| compound | space group | case | method | remark | result |
|---|---|---|---|---|---|
| Ag2Se | Pnma | (010) surface, 9.6 Å film | PBEsol | - | ionisation energy 5.29 eV |
| HfPtS3Se | Pm | - | PET-OMAD-S+D3(BJ) (machine-learned potential) | doubtful: it relaxed to a cell whose proportions differ from the given one's by over 8% | Hill shear modulus 30.07 GPa; Young's modulus E in the Hill approximation 76.14 GPa; Voigt-Reuss-Hill Poisson ratio ν$_{VRH}$ 0.266 |
| YLaO$_{4}$ | Cm, #8 | - | PBEsol | - | theoretical E$_{g}$^dir 3.818 eV |
| In5Al3As4Sb4 | R3m | neutral Al-on-In antisite (site 3 of 5), 64-atom cell, from the pure elements | PBEsol | - | energy of formation -0.21 eV |
| Zr5AlPb2 | I4/mcm | (101) surface, 4.9 Å film | HSEsol | - | theoretical bandgap 0.00 eV |
| MgBa$_{3}$Ge$_{2}$ | Ibam, #72 | - | HISS | - | CBM effective mass 0.30 m_e |
| AuAg4In7 | Amm2 | neutral Ag vacancy, 24-atom cell, from the pure elements | r2SCAN | - | energy of formation 0.36 eV |
| Pt$_{5}$Co | - | (110) surface slab, parent-cubic {100} orientation, thickness of about 8 Å, with replacement of the outermost cobalt by nickel | r2SCAN | - | net spin moment 0.47 Bohr magnetons per atom |